First-principles data

- Ti6GeSi2 in P-62m, #189, (10-10) slab, slab thickness = 11.9 Å: PBEsol surface formation energy 2.57 J/m2
- Sc8C3N in R-3m, neutral Sc vacancy (next to 2 C and 1 N), 24-atom cell: r2SCAN+rVV10 near-Fermi-level density of states (DOS, window half-width ≈ 0.4 eV) 0.619 states/eV per atom
- Si4CGe3 in P-4m2, #115: PBEsol near-Fermi-level density of states (DOS, window half-width ≈ 0.4 eV) 0.125 states/eV per atom
- TiMo5Al2 in P-4m2: vdW-DF2 near-Fermi-level density of states (DOS, window half-width ≈ 0.4 eV) 0.678 states/eV per atom
- CePtBi in F-43m, #216: LDA total magnetic moment per atom 0.27 Bohr magnetons per atom
- Cu2CdSnS4 in Pmn21, Br substituting for S (site 1 of 3), 1 in 16: HISS calculated HOMO-LUMO energy gap ΔE_HL 0.810 eV, total magnetization of the cell 1 μ_B, largest on-site spin moment 0.199 μ_B
- ordered Ca3Si0.5Ge0.5N3 in R3, #146: LDA (remark: doubtful: it includes the strain energy of another functional's geometry) ΔE_f -1.24 eV per atom
- Ge3Si4 in R-3m, #166, neutral germanium self-interstitial, Si-rich limit, 42-atom supercell: PBEsol defect formation enthalpy ΔH_f 3.04 eV